Simulation summary

| Formula | Symmetry | Method | Result | experiment |
|---|---|---|---|---|
| NbPd4Cu | C2/m | DFT (r2SCAN) | stiffness matrix element C$_{46}$ 0.7 GPa | - |
| SrLa$_{2}$Pt$_{9}$ | R$\bar{3}$m | DFT (r2SCAN) | Sr-4d N(E$_{F}$) per eV per Sr atom 0.24; La-5d N(E$_{F}$) per eV per La atom 0.32; La-4f N(E$_{F}$) per eV per La atom 0.048; Pt-5d N(E$_{F}$) per eV per Pt atom 0.67 | - |
| Rb3LiCe2Se6 | C2/m | hybrid DFT (HSE06) | calculated min. direct gap 2.08 eV; calculated band-gap energy (incl. SOC) 1.94 eV | - |
| ScTi$_{4}$Fe$_{5}$ | P4/mmm | DFT (r2SCAN) | absorption cross section per unit volume of a small sphere in water from 400 to 700 nm 7.1 μm²/μm³; absorption cross section per unit volume of a small sphere in water from 700 to 1350 nm 2.3 μm²/μm³ | - |
| MnTiSe$_{3}$ | P2$_{1}$/m | r2SCAN+rVV10 | formation energy from the elements -1.07 eV/atom | - |
| Ba$_{4}$SiSeI$_{2}$ | P2/m | r2SCAN+rVV10 | formation energy from the elements -1.60 eV/atom | - |
| Na$_{3}$Co$_{2}$SbO$_{6}$ | C2/m | r2SCAN+U | stiffness matrix element C$_{11}$ 233 GPa; stiffness matrix element C$_{12}$ 93.8 GPa; stiffness matrix element C$_{13}$ 48.8 GPa; stiffness matrix element C$_{22}$ 236 GPa; stiffness matrix element C$_{23}$ 48.1 GPa; stiffness matrix element C$_{33}$ 184 GPa | - |
| MgPt3In2 | P2/m | DFT (r2SCAN) | g(E$_{F}$) 0.27 per eV per atom | - |
| NaAg2YF6 | C2/m | DFT (r2SCAN) | effective mass m$_{n}$* for electrons 4° away from the c axis 0.53 mₑ; conduction-band effective mass along b 0.58 mₑ; CB effective mass m$_{e}$* at 4° from the a* direction 0.63 mₑ | - |
| FrZnMnF$_{6}$ | Imma | r2SCAN+U | average volume per atom 15.9 Å^3/atom | - |
| patrónite (vanadium tetrasulfide) | - | hybrid DFT (HSE06) | calculated min. direct gap 2.63 eV | band gap 1.0 eV (approximate) |
| Cs$_{2}$KCdF$_{6}$ | Fm$\bar{3}$m | hybrid DFT (HSE06) | magnitude of the largest F magnetic moment within atomic spheres 0.26 μB; magnitude of the largest Cd magnetic moment within atomic spheres 0.23 μB | - |